Calculated properties

Calculations on CuZnSb2 in Amm2 with r2SCAN yield an EPC constant λ of 0.519 and an electron mean free path λ (300 K) of 7.845 nm. Calculations on Tl2HSBr in P2_1/m ([100] axis strained uniaxially by +2%) with PBEsol yield a V/N of 25.5 Å^3/atom.